First-principles data

NiSi (MnP-type) (101) twin GB with O interstitials (solute coverage 0.99 atoms/nm²) was studied in r²SCAN (remark: not checked against measurements; a lower structure may exist), where its segregation energy from the same sort of site in bulk NiSi (negative if bound) at the most stable site equals -1.94 eV.